Calculated properties

1. ErBiCl6 (C2): r2SCAN+rVV10 formation energy -1.95 eV/atom
2. ZnIn (No. 11): r²SCAN formation energy 0.04 eV/atom
3. Ra3As2S8 (No. 164): r2SCAN+rVV10 formation energy -1.29 eV/atom
4. Zr3PdZn2 (No. 99): r²SCAN formation energy -0.39 eV/atom
5. Y3Mg3IrCuAg (No. 174): r²SCAN formation energy -0.43 eV/atom
6. TiP2O7 (P21/c): r²SCAN formation energy -2.68 eV/atom
7. V2O3F3 (No. 1): r2SCAN+U formation energy -2.66 eV/atom
8. barium hexafluorophosphate (Ba(PF6)2) (No. 1): r2SCAN+rVV10 formation energy -3.18 eV/atom
9. YNbON2 (No. 1): r²SCAN formation energy -2.12 eV/atom
10. RbSrVSe4 (No. 11): r2SCAN+rVV10 formation energy -1.42 eV/atom
11. Ba3OsO7 (No. 127): r²SCAN formation energy -2.23 eV/atom
12. Sr6IrAu3 (No. 14): r²SCAN formation energy -0.53 eV/atom
13. Rb2MnBr6 (Fm-3m): r2SCAN+U+rVV10 formation energy -1.33 eV/atom
14. Li6Mn5SbO12 (C2): r2SCAN+U formation energy -2.06 eV/atom
15. Li2AgAl (F-43m): r²SCAN formation energy -0.23 eV/atom
16. V3C (No. 59): r²SCAN formation energy -0.37 eV/atom